HSE06 gives PaBa2P3 [C2/m, No. 12] a calculated band gap of 1.16 eV.
HSE06 predicts that NbRb3Te2Se2 [Fmm2, No. 42] has a calculated band gap of 2.11 eV.
HSE06 predicts that Sn3SeS2 [P-3m1, No. 164] has a calculated band gap of 0.00 eV.
r2SCAN gives ordered Sr0.5Ca0.5Pd [P4/mmm, No. 123] a calculated band gap of 0.00 eV.
HSE06 predicts that Ba2ScSnO6 [Fm-3m] has a calculated band gap of 0.00 eV.
HSE06 predicts that Cs4LiCa3Br12 [Im-3m] has a calculated band gap of 0.00 eV.
HSE06 gives C17H12N2 [P-1, No. 2] a calculated band gap of 3.55 eV.
HSE06 gives Sn2PdIrLa [P4/nmm, No. 129] a calculated band gap of 0.00 eV.